ωB97X-D3(BJ) predicts that gaseous Cu(dmap)I (dmap: 1-dimethylamino-2-propoxide) has a permanent electric dipole moment (μ) of 6.68 D.